Calculated properties

TiMoSn (space group #63), element: Sn by PBEsol, harmonic → Sn RMS thermal displacement per Cartesian direction at 298 K from PBEsol 0.068 Å
TaNbSn (space group #63), element: Sn by PBEsol, harmonic → Sn RMS thermal displacement per Cartesian direction at 298 K from PBEsol 0.067 Å
Lu$_2$SnC (space group #194), element: Sn by PBEsol, harmonic → Sn RMS thermal displacement per Cartesian direction at 298 K from PBEsol 0.144 Å